DFT results

r²SCAN+rVV10 run on Sc3Se2S2 (201) (C2/m) finished: surface energy = 0.73 J/m2
r²SCAN run on CuBe2InS4 (110) (I-42m) finished: surface energy = 0.57 J/m2